First-principles data

a learned potential (on structures that it relaxed and DFT didn't) run on pyrochlore-type lanthanum zirconate, ion: O, by: vacancy, directions: 3 finished: ML-potential V_O diffusion barrier E_mig for transport in all three directions = 0.75 eV